{"compound": "ScHf3N4", "space_group": "Pm-3m", "system": "interstitial Br", "method": "r2SCAN meta-GGA", "remark": "with one N atom pushed out of its site", "relaxation volume of one Br interstitial [Å3]": 29.4}